First-principles data

At the PBEsol (partly with r2SCAN force constants) + T-matrix and Boltzmann transport level, Fe on In's site in ZnInGaO4 (R3m) (ordered model, charge +2, 3 unpaired electrons, no free-carrier scattering, 1e20 defects/cm³, 300 K, relaxation-time approximation) (remark: the same calculation in r2SCAN missed its lab check on dopants that give free carriers; the defect's scattering is probably a little low; leaves out scattering by the defect's spin or reorientation; the change in the bonds probably reaches beyond the atoms calculated; the real, disordered material conducts heat much less well) shows a phonon mean free path (below which 50% of the heat is carried) of 230 nm.